Simulation summary

PBEsol, from the Fermi surface run on Hf3SbTe3 (P63/m) finished: mean intraband plasma frequency = 1.84 eV
r2SCAN, from the Fermi surface run on KPt4P2 (Cmmm) finished: mean intraband plasma frequency = 3.16 eV
PBEsol, from the Fermi surface run on CaRe2Si2 (I4/mmm) finished: mean intraband plasma frequency = 4.24 eV
r2SCAN, from the Fermi surface run on Bi3S4 (P2_1/m) finished: mean intraband plasma frequency = 3.74 eV
r2SCAN, from the Fermi surface run on ZrTiNi2P2 (P2_1/m) finished: mean intraband plasma frequency = 2.22 eV
r2SCAN, from the Fermi surface run on Zr3AsSe3 (P63/m) finished: mean intraband plasma frequency = 1.80 eV
PBE, from the Fermi surface run on ScZr3Cd4 (Im-3m) finished: mean intraband plasma frequency = 2.66 eV